| crystal | symmetry | method | result |
|---|---|---|---|
| CsFe(CO3)2 | R-3 | r2SCAN | net magnetization after relaxing the spin orientations 0.00 T; ΔE = E(FM) − E(lowest order, noncollinear included) 35 meV per magnetic atom |
| Ag2ReI6 | R-3 | r2SCAN+rVV10 | net magnetization after relaxing the spin orientations 0.00 T; ΔE = E(FM) − E(lowest order, noncollinear included) 39 meV per magnetic atom |
| Li3Mn2Fe3O8 | P1 | r2SCAN | net magnetization after relaxing the spin orientations 0.09 T; ΔE = E(FM) − E(lowest order, noncollinear included) 359 meV per magnetic atom |
| TlMn2ScSe4 | P-3m1 | r2SCAN | net magnetization after relaxing the spin orientations 0.00 T; net moment per magnetic atom from an unconstrained noncollinear calculation 0.00 μB |